PBEsol0 run on tetragonal Ca2TeO [P4/mmm, No. 123] (remark: doubtful: it includes the strain energy of another functional's geometry) finished: mixing enthalpy with respect to Fm-3m CaO and Fm-3m CaTe = 745.1 meV/atom
SOGGA run on cubic Ca4TeO3 [Pm-3m, No. 221] (remark: doubtful: the cell and its end members may not have kept one structure) finished: mixing enthalpy with respect to Fm-3m CaO and Fm-3m CaTe = 681.7 meV/atom